CeErTe3 [#63] by r2SCAN+rVV10 → electron effective mass m* 0.56 m_0
Ba2As2TeO9 [#2] by r2SCAN meta-GGA → elastic constant C11 91.8 GPa, elastic constant C12 21.6 GPa, elastic constant C13 32.2 GPa, elastic constant C22 97.7 GPa, elastic constant C23 31.1 GPa, elastic constant C33 74.5 GPa
BaCrSe2F [P21/m] by r2SCAN meta-GGA → shortest Cr–F distance 1.97 angstrom, shortest Cr–Se distance 2.51 angstrom, shortest Ba–F distance 2.54 angstrom
Y6AgSe5 [#12] by r2SCAN meta-GGA → L* 75, a* value 2, b* 24, CIELAB chroma 24
WTeSe [#187] by r2SCAN+rVV10 → average W Bader charge 0.94 e, average Te Bader charge -0.33 e, average Se Bader charge -0.61 e
ZnGaCr4Se8 [#216] by r2SCAN meta-GGA → bulk elastic modulus 69 GPa
Fe5Nb(PO4)6 [#1] by HSE06 hybrid DFT → maximum absolute local magnetic moment on Fe (atomic-sphere integration) 4.06 μB
MnCo4Zn2 [#65] by r2SCAN meta-GGA → logarithmic volume derivative of the magnetic moment 0.48, K 126 GPa
Hf2MnCu [#123] by r2SCAN meta-GGA → shortest Hf–Cu distance 2.80 angstrom, shortest Hf–Mn distance 2.85 angstrom
K3PdSc2O6 [C2/m] by HSE06 hybrid DFT → theoretical smallest direct gap 2.60 eV
Na(H2SeO3)(HSeO3) [#7] by r2SCAN shifted to the HSE06 gap → threshold energy for direct absorption of 1 per micrometer 5.42 eV, theoretical absorption edge offset above Eg 0.11 eV, threshold energy for direct absorption of 10 per micrometer 6.11 eV, direct contribution to the absorption coefficient at 589 nm 0.00 per μm, ideal solar cell efficiency for a 0.5 μm thick absorber with direct absorption only 0.0 %
La3GeSi [#59] by r2SCAN meta-GGA → magnetic transition temperature from mean-field theory (MFT) 114 K, Curie-Weiss temperature θCW 103 K